Ru5Ir in P-6m2
functional: PBEsol
E_f: 0.0 eV/atom

LaBiAl2O6 in I-42m
functional: PBEsol
E_f: -2.8 eV/atom

ScAl6C2Te2 in Pm
functional: r2SCAN
remark: doubtful: it includes the strain energy of another functional's geometry
E_f: 0.0 eV/atom

AlBN2 in P3m1
functional: r2SCAN+rVV10
remark: doubtful: it includes the strain energy of another functional's geometry
E_f: -0.8 eV/atom

VW2MoSi8 in P4/mmm
functional: r2SCAN
remark: doubtful: it includes the strain energy of another functional's geometry
E_f: -0.4 eV/atom

RbNa2Fe2F7 in I4/mmm
functional: PBE+U
E_f: -2.8 eV/atom

Na2HfVO4 in P4/mmm
functional: LDA
remark: doubtful: it includes the strain energy of another functional's geometry
E_f: -2.5 eV/atom

BaSnHfTiO6 in F-43m
functional: PBEsol
E_f: -2.9 eV/atom

Nd2Fe2Al in Cmce
functional: PBE
E_f: -0.1 eV/atom

VBGe2 in R3m
functional: PBEsol
E_f: 0.2 eV/atom

HgRuPBi in R3m
functional: SevenNet-0 (machine-learned potential)
E_f: 0.0 eV/atom

Co4N in P-43m
functional: LDA
remark: doubtful: it includes the strain energy of another functional's geometry
E_f: 0.1 eV/atom

IrPtNi6Si8 in Pm
functional: LAK
remark: doubtful: it includes the strain energy of another functional's geometry
E_f: -0.4 eV/atom

TaNbGe4 in F222
functional: r2SCAN+rVV10
remark: doubtful: it includes the strain energy of another functional's geometry
E_f: -0.3 eV/atom

NbSiC2 in P3m1
functional: PW91
remark: doubtful: it includes the strain energy of another functional's geometry
E_f: 0.0 eV/atom

CdHgSeTe in P3m1
functional: LDA
E_f: -0.2 eV/atom